First-principles data

[HSE06 on r2SCAN geometries] reduced-density amorphous InGaZnO4 (ρ = 5.24 g cm⁻³), In atom (with a share of the trapped electrons; neighbours O at 2.13, 2.17 and 2.20 Å; nearest metal Zn at 2.58 Å; 2.58 Å from the defect) at interstitial H (charge -1; as a hydroxyl; nearest metals Ga at 2.4 Å, Zn at 2.5 Å, Zn at 2.5 Å, In at 2.6 Å and In at 3.1 Å) (remark: such values missed their lab check, which had only other elements; a learned potential made the glass; metals trap two of the electrons, and in HSE06 such forms are almost never as stable as charge +1; includes a lasting rearrangement of the glass): quadrupole coupling C_Q of ¹¹⁵In = -358 MHz, field-gradient asymmetry η = 0.56